crystal	symmetry	case	functional	a-axis length [Å]	crystallographic density D<sub>x</sub> [g/cm3]	mean nearest-neighbour distance [Å]	shortest O nearest-neighbour distance [Å]	d<sub>max</sub> from O to its first coordination shell [Å]	relative volume change [%]	measured
CoFe<sub>2</sub>O<sub>4</sub>	Fd-3m, cubic	under 5 GPa	PBEsol	7.993	6.103	1.887	1.875	1.918	-1.979	CoFe2O4 (inverse spinel, Fd-3m) at ambient pressure: density = 5.29 g/cm³ (298 K, X-ray density); CoFe2O4 (spinel, Fd-3m) at ambient pressure: a = 8.38 Å (298 K)